Calculations on Ba3O6V in Cmc2_1 with r²SCAN+U (remark: the magnetic order is undecided) yield a magnetic moment of 0.10 μB/atom. Calculations on O5Sr2W in Pnma with DFT-HSE06 yield a magnetic moment of 0.00 μB/atom. With DFT-r2SCAN, we obtain for Mg2Cu3Zn in R-3m a magnetic moment of 0.00 μB/atom. Calculations on Ag3F6Sr in Cmmm with HSEsol (remark: the magnetic order is undecided) yield a magnetic moment of 0.00 μB/atom.